Computed values

| crystal | symmetry | system | theory | result | observed |
|---|---|---|---|---|---|
| Cu₂HgZrSe₂Te₂ | Fmm2, orthorhombic | (100) in-plane biaxial strain of +1% | DFT-LDA | strain energy Es 1.360 meV per atom; average in-plane stress (tensile positive) 0.858 GPa | - |
| ordered GaP₀.₂As₀.₈ | I4̄m2, tetragonal | (001)-plane biaxial strain: +1.6%, cell clamped out of plane | HSE | calculated electronic band gap 1.2 eV | GaP0.2As0.8 (alloy, F-43m): band gap = 1.67 eV (polycrystal, 1e+17 carriers per cm³, 300 K, direct, electroreflectance) |
| HfV₃CN₂ | Imm2, orthorhombic | - | r²SCAN | atomic volume 11 A^3/atom | - |
| MnTiF₆ | R3̄, rhombohedral | - | r²SCAN | highest spin moment of any atom 4.392 Bohr magnetons | - |